Calculated properties

HSE06@PBE predicts that orthorhombic HfO₆Zr₂ (Immm) (at 7.5 GPa) has a calculated direct band gap of 5.733 eV.